Calculated properties

With transition-state theory on optB88-vdW//r²SCAN+rVV10, we obtain for Hf(NO3)4 adsorbed on a full inhibitor layer of (dimethylamino)trimethylsilane (bound by SiMe3(NMe2) + H* → SiC3H9* + C2H7N; 2.5 per nm²) on amorphous HfO2 surface bearing 6.7 OH groups per nm² (cell footprint 1.19 nm², gas pressure set to 10 Pa) (remark: not checked against measurements; it binds more strongly between the inhibitors; one patch of a glass that a learned potential made; rates may be too high at low temperature; with estimated vibrations) a log10 θ_mol,eq (fractional, non-reactive) at 250 °C of -6.5.